Computed values

According to PBEsol ΔSCF on HSE06 geometries, a Si atom (bonded to 4 O at 1.61 to 1.64 Å; 0.3 Å into the amorphous Si3N4 from the interface) in a stack of SiO2/Si3N4 interface model 2 (remark: atoms' shifts narrowly missed their lab check; one small model of the interface; the frozen core made Si's shifts 12% too large in test molecules) has a core-level Si 2p binding-energy shift (relative to the mean line inside the amorphous Si3N4) of 1.56 eV, an initial-state part of the Si 2p shift (relative to the mean line inside the amorphous Si3N4) of 0.81 eV and a final-state (screening) part of the Si 2p shift (relative to the mean line inside the amorphous Si3N4) of 0.75 eV.